Calculated properties

At the GGA-PBEsol level, AgCaGaMg(110) surface (F-43m) (12.2 Å slab) shows a surface energy of 0.8 J/m².
According to GGA-PBEsol, BeZnCuGaS4 (I-4) has a volume of 17 Å³ per atom.
According to MS-PBEl, germanium substituting for arsenic (site 2 of 3) in As3Ga7P4 (Cm) (site fraction 1/9) has a calculated gap between filled and empty levels of 0.000 eV.
At the MS1 level, Hf4S3SeTe4 (Cm) shows a calculated band gap of 0.0 eV.
At the r²SCAN+D4 level, Cd4MgSe5(010) surface (Cm) (8.6 Å slab) shows an electron affinity of 4.1 eV.
At the GGA-PBEsol level, a neutral vacancy on the sodium sublattice in CsCuNa2O2 (I4/mmm) (30-atom host supercell) shows a net spin moment of the cell of 1 μB and a largest spin moment on one atom of 0.094 μB.
According to WC, SrLaAgSe3 (P21/m) (remark: doubtful: it includes the strain energy of another functional's geometry) has a formation energy of -1.6 eV per atom.
At the HSE level, a neutral Ge vacancy (site 6 of 6) in SnSi6CGe6 (P1) (28-atom cell, from the pure elements) (remark: doubtful: it includes the strain energy of another functional's geometry) shows a formation energy of 1.8 eV.
At the HSE level, RhSi2Ti2 (C2/m) shows a calculated band gap of 0.0 eV.
At the DFT-LDA level, an atomically thin sheet of GaIn7Se8 (Cm) (1-layer) (remark: doubtful: it includes the strain energy of another functional's geometry) shows a formation energy of -0.5 eV per atom.
At the HISS level, Co3SiTa2(10-10) surface (P63/mmc) (4.2 Å slab) shows a calculated band gap of 0.0 eV.
According to GGA-PBEsol, a neutral vacancy on the scandium sublattice in Pt2ScZn3 (P6/mmm) (36-atom cell, μi = μi(pure element)) has a formation energy of 4.2 eV.